DFT results

At the r2SCAN+rVV10 level, the Zr(0001) (P6$_{3}$/mmc)/CuInSe$_{2}$(101) (I-42d) interface (remark: this method failed a lab check: work of separation) shows a work of separation per unit area of 2.79 J/m².
At the r2SCAN+rVV10 level, P-3m1 Rb2PtC2(10-10) on Pnma InSbS3(001) shows a work of separation per unit area of 0.28 J/m², a shortest distance across the interface of 3.33 Å and an interface dipole of -2.12 eV.
At the r2SCAN+rVV10 level, the Ga$_{2}$O$_{3}$(10-11) (R-3c)/HfGeO$_{4}$(001) (I4$_{1}$/a) interface shows a work of separation per unit area of 1.50 J/m², a shortest distance across the interface of 1.85 Å and an interface dipole of 0.73 eV.
According to r2SCAN+rVV10, the PdCoO$_{2}$(0001) (R-3m)/CaF$_{2}$(111) (Fm-3m) interface (remark: this method failed a lab check: work of separation) has a work of separation per unit area of 0.91 J/m².
At the r2SCAN+rVV10 level, I-42d CdSnAs2(110) on P-4m2 CdZnTe2(112) [zincblende (110)], fit 2 shows a work of separation per unit interface area of 0.99 J/m², a minimum film–substrate interatomic distance of 2.42 Å and an interface dipole of -0.03 eV.
According to r2SCAN+rVV10, P213 CoSi(100) on P4/nmm SrHCl(001) (remark: this method failed a lab check: work of separation) has a work of separation per unit area of 0.38 J/m².
According to r2SCAN+rVV10, the Ta(110) (Im-3m)/InGa$_{3}$N$_{4}$(010) (Cm) [wurtzite (11-20)] interface (remark: this method failed a lab check: work of separation) has a work of separation per unit area of 3.35 J/m².
At the r2SCAN+rVV10 level, Imma Zn2SnO4(101) [spinel (111)] on P63/mmc Sc2O2S(0001) shows a work of separation per unit area of 1.26 J/m², a shortest distance across the interface of 1.83 Å and an interface dipole of -1.32 eV.